r²SCAN predicts that KLi(N₃)₂ (space group I4/mcm) has a calculated band gap of 4.41 eV. r²SCAN gives MnPtGe (space group P6₃/mmc) a ΔHf of -0.44 eV/atom. r²SCAN predicts that half-Heusler HfPdSn (space group F-43m) has a net magnetic moment μ of 0.00 μB per atom. r²SCAN predicts that Fe₅CoGe₆ (space group P2/m) has a maximum local magnetic moment of 2.39 μB, a spontaneous magnetization of 0.00 T, a spin polarization ratio at the Fermi energy (absolute value) of 0.0 % and a magnetic energy difference ΔE = E_other − EFM (lowest-energy other order) of -29 meV per magnetic atom.